Computed values

* arsenic triselenide (As2Se3) (P-3m1), free-standing 2D crystal, 1 layer: DFT (LDA) EA 4.81 eV
* Sr2Sb2Te (I4/mmm), (101) facet, 4.2 Å film: DFT-PBEsol EA 2.88 eV
* NiSnO3 (R-3), (10-11) surface, 8.6 Å film: SOGGA EA 5.50 eV
* SnTiO3 (P21/m), (010) facet, 5.6 Å film: DFT-HSE06 EA 2.39 eV